First-principles data

Task: estimate the PBEsol result for the (10-10) facet of hexagonal Zn2Ag [P6_3/mmc, No. 194] (8.8 Å film).
Answer: surface energy σ 1.06 J/m²

Task: estimate the PBE+D3(BJ) result for Mo2SSe3 [P2/m].
Answer: average interlayer spacing 6.288 Å

Q: What does LAK give for Fe5Ni3 [C222] (under +2% of biaxial strain in the (001) plane ({110} on the underlying cubic axes))?
A: The DOS near E_F (about ±0.4 eV) is 0.685 states/eV per atom, the spin polarization near E_F is -65.83 % and the largest atomic spin magnetic moment is 2.956 Bohr magnetons.

Task: estimate the PBE result for trigonal MgGeN2 (magnesium germanium nitride) [P3m1, No. 156] (remark: doubtful: it includes the strain energy of another functional's geometry).
Answer: formation energy per atom -0.35 eV atom⁻¹

Q: What does AM05 give for rhombohedral Al2InLuO6 [R3, No. 146]?
A: The CBM effective mass is 0.35 m_0.

Task: estimate the PBE result for the (010) facet of orthorhombic ordered Zr0.5Ti0.5Si2 [Amm2, No. 38] (9.0 Å film).
Answer: DOS near E_F (about ±0.2 eV) 0.500 states/eV per atom

Q: What does revTPSS give for a 2D sheet of BiSnSbS4 (remark: doubtful)?
A: The CBM depth below vacuum is 5.14 eV.

Task: estimate the r2SCAN+rVV10 result for P(O) in scheelite-type lead(II) tungstate [I4_1/a, No. 88] (1 in 16).
Answer: net spin magnetisation per cell 1 Bohr magnetons and largest atomic spin magnetic moment 0.304 Bohr magnetons

Task: estimate the PBEsol result for a (100)-oriented film of Ag2Y3 (about 8 Å thick, with Au for the outermost Ag).
Answer: computed band gap E_g 0.00 eV

Task: estimate the MACE-MPA-0 (machine-learned potential) result for SiCO4 [P1].
Answer: mean atomic volume 12.5 Å³/atom

Q: What does PBEsol give for trigonal antimony(III) iodide?
A: The computed band gap E_g is 1.96 eV.
Experimentally, it has a band gap of 2.2 eV.

Q: What does revPBE+D3(BJ) give for monoclinic Cu4SeSO10 [Cm, No. 8]?
A: The magnetization M is 0.00 μB/atom.